Calculated properties

VMoB4 (space group P21/m) was studied in DFT-r2SCAN, where its theoretical density equals 6.03 g/cm3, its energy relative to competing phases equals 44 meV atom⁻¹, its cohesion energy equals 6.41 eV atom⁻¹ and its N(E_F) equals 0.31 per eV per atom. Cs2NaMn3F12 (space group C2/m) was studied in DFT-PBE, where its theoretical density equals 3.44 g/cm3, its energy relative to competing phases equals 56 meV atom⁻¹ and its cohesion energy equals 4.14 eV atom⁻¹. Within DFT-r2SCAN, NaLi2AlH6 (space group R3) is found to have a theoretical density of 1.27 g/cm3, an energy relative to competing phases of 16 meV atom⁻¹ and a cohesion energy of 2.49 eV atom⁻¹. Within DFT-r2SCAN, CoFe2Se4 (space group C2/m) (spin-unpolarized) is found to have a theoretical density of 6.47 g/cm3, a cohesion energy of 3.56 eV atom⁻¹ and a N(E_F) of 0.853 per eV per atom. icosahedral boron arsenide (B6As) was studied in DFT-r2SCAN, where its theoretical density equals 3.59 g/cm3 and its cohesion energy equals 5.93 eV atom⁻¹. Experiment gives B6As (R-3m) a density of 3.583 g/cm³ (boron carbide type, rhombohedral, 300 K, X-ray). Within DFT-r2SCAN, Fe2CoPd (space group Fm-3m) is found to have a theoretical density of 8.97 g/cm3, a cohesion energy of 4.55 eV atom⁻¹ and a N(E_F) of 1.277 per eV per atom. Within r2SCAN+rVV10, Mn3Se2S (space group Cmcm) is found to have a theoretical density of 5.29 g/cm3, an energy relative to competing phases of 7 meV atom⁻¹ and a cohesion energy of 4.13 eV atom⁻¹. PbFe2O4 (space group Ama2) was studied in r2SCAN+U, where its theoretical density equals 5.79 g/cm3 and its energy relative to competing phases equals 36 meV atom⁻¹. ThAuSi (space group P-6m2) was studied in DFT-r2SCAN, where its theoretical density equals 11.36 g/cm3, its cohesion energy equals 5.53 eV atom⁻¹ and its N(E_F) equals 0.764 per eV per atom. Within r2SCAN+rVV10, K3Rh8As4Te4 (space group I4/mmm) is found to have a theoretical density of 6.51 g/cm3, an energy relative to competing phases of 146 meV atom⁻¹, a cohesion energy of 4.31 eV atom⁻¹ and a N(E_F) of 0.64 per eV per atom. CoF3 (cobalt trifluoride) (space group Pnma) was studied in r2SCAN+U, where its theoretical density equals 3.90 g/cm3. In experiments on CoF3 (hexagonal, R-3c), the density is 3.88 g/cm³. RbAuTe (space group Pmma) was studied in DFT-r2SCAN, where its theoretical density equals 6.12 g/cm3 and its cohesion energy equals 2.94 eV atom⁻¹. Within r2SCAN+rVV10, YCoCl6 (space group R3) is found to have a theoretical density of 3.07 g/cm3 and a cohesion energy of 3.92 eV atom⁻¹. Ra2MnSiO6 (space group Pmc21) was studied in r2SCAN+U, where its theoretical density equals 6.51 g/cm3 and its energy relative to competing phases equals 54 meV atom⁻¹. Within DFT-r2SCAN, YRuCdH6 (space group F-43m) is found to have a theoretical density of 6.07 g/cm3, a cohesion energy of 3.15 eV atom⁻¹ and a N(E_F) of 0.46 per eV per atom. Within DFT-r2SCAN, SrGe2 (strontium digermanide) (space group Cmcm) is found to have a theoretical density of 4.94 g/cm3, an energy relative to competing phases of 234 meV atom⁻¹, a cohesion energy of 3.52 eV atom⁻¹ and a N(E_F) of 0.53 per eV per atom. MnHfCl6 (space group R-3) was studied in r2SCAN+U+rVV10, where its theoretical density equals 3.91 g/cm3 and its energy relative to competing phases equals 28 meV atom⁻¹. Cs2SiSe4 (space group C2/m) was studied in r2SCAN+rVV10, where its theoretical density equals 4.14 g/cm3, its energy relative to competing phases equals -26 meV atom⁻¹ and its cohesion energy equals 3.50 eV atom⁻¹. Within DFT-r2SCAN, EuPt2Al2 (space group P4/nmm) is found to have a theoretical density of 10.34 g/cm3, an energy relative to competing phases of 19 meV atom⁻¹, a cohesion energy of 5.26 eV atom⁻¹ and a N(E_F) of 0.66 per eV per atom. Within DFT-r2SCAN, RbMoF4 (space group Cmc21) is found to have a theoretical density of 4.05 g/cm3, an energy relative to competing phases of 20 meV atom⁻¹ and a cohesion energy of 4.43 eV atom⁻¹. Within DFT-r2SCAN, Fe2NiPt2 (space group C2/m) is found to have a theoretical density of 13.95 g/cm3, an energy relative to competing phases of 57 meV atom⁻¹, a cohesion energy of 5.31 eV atom⁻¹ and a N(E_F) of 0.64 per eV per atom. YPt2In (space group Fm-3m) was studied in DFT-r2SCAN, where its theoretical density equals 12.76 g/cm3, its cohesion energy equals 5.46 eV atom⁻¹ and its N(E_F) equals 0.42 per eV per atom. Within r2SCAN+rVV10, Y8P3I8 (space group P2/m) is found to have a theoretical density of 5.00 g/cm3, an energy relative to competing phases of 27 meV atom⁻¹, a cohesion energy of 4.61 eV atom⁻¹ and a N(E_F) of 0.25 per eV per atom. RbLuHf2O6 (space group Pmc21) was studied in r2SCAN+rVV10, where its theoretical density equals 9.07 g/cm3, its energy relative to competing phases equals 45 meV atom⁻¹ and its cohesion energy equals 7.11 eV atom⁻¹.